crystal; symmetry; theory; result
ScPtP; F-43m; r²SCAN+rVV10; "ρ_calc 8.39 g/cc; formation energy ΔE_cp relative to the most competing phases 143 meV/atom; cohesive energy of the solid 5.85 eV/atom"
LiSc3Al3Si2; P-62m; GGA-PBE; E_f -0.55 eV/atom
Li5Sn; Cmcm, orthorhombic; GGA-PBE; volume 17.8 Å^3/atom
UCuP2; I4/mmm, tetragonal; GGA-PBE; E_f -0.67 eV/atom
RbLu2AsS2; P-3m1, trigonal; r2SCAN meta-GGA; E_f -1.96 eV/atom
LiAlSiO4; I-4, tetragonal; HSE06 hybrid DFT; theoretical minimum direct band gap 7.60 eV
Co3O4 (cobalt(II,III) oxide); Imma, orthorhombic; r2SCAN meta-GGA; magnetic moment per atom 0.00 μ_B/atom
Li11N4; P-6m2, hexagonal; r2SCAN meta-GGA; volume 11.7 Å^3/atom